DFT results

| Crystal | Theory | Remark | ΔE (surface-bond-breaking vs lowest-energy intact configuration) [eV] |
|---|---|---|---|
| Ta_6 on clean β-Mo₂N(001) | PBEsol | the same calculation in r2SCAN+rVV10 missed its lab check; reactions weren't searched for, so a lower one may exist | -0.58 |
| a 2-atom Ta cluster on bare GaN(10-10) | r2SCAN+rVV10 | this method missed its lab check; reactions weren't searched for, so a lower one may exist | -0.62 |
| Ta_5 cluster supported on a MoS₂ monolayer | r2SCAN+rVV10 | this method missed its lab check; reactions weren't searched for, so a lower one may exist | -5.11 |
| a 3-atom Co cluster on α-cristobalite SiO2(101) with 4.9 F per nm² | r2SCAN+rVV10 | this method missed its lab check; reactions weren't searched for, so a lower one may exist | -0.60 |
| W_5 on TiN(111):NH, with NH in all sites of the next N layer | r2SCAN+rVV10 | an idealized termination; this method missed its lab check; reactions weren't searched for, so a lower one may exist | -2.35 |
| adsorbed Cu cluster of size n = 4 on Si(110) whose top Si atoms each carry one H | r2SCAN+rVV10 | this method missed its lab check; reactions weren't searched for, so a lower one may exist | -1.12 |
| Co4 cluster on Al(111) | r2SCAN+rVV10 | this method missed its lab check; reactions weren't searched for, so a lower one may exist | -2.80 |
| 4-atom Rh cluster on θ-TaN(0001) with a full layer of NH in the sites of the next N | PBEsol | an idealized termination; the same calculation in r2SCAN+rVV10 missed its lab check; reactions weren't searched for, so a lower one may exist | -2.08 |
| cluster of 2 cobalt atoms on an octahedrally coordinated (1T) PtSe₂ monolayer | r2SCAN+rVV10 | this method missed its lab check; reactions weren't searched for, so a lower one may exist | -1.84 |
| Ru_2 cluster on the clean RuO₂(110) surface | PBEsol | the slab's magnetism may be an artefact; the same calculation in r2SCAN+rVV10 missed its lab check; reactions weren't searched for, so a lower one may exist | -0.65 |
| a 5-atom Ir cluster on Ag(111) | r2SCAN+rVV10 | this method missed its lab check; reactions weren't searched for, so a lower one may exist | -0.96 |
| cluster of 5 nickel atoms on an octahedrally coordinated (1T) HfS₂ monolayer | r2SCAN+rVV10 | this method missed its lab check; reactions weren't searched for, so a lower one may exist | -0.17 |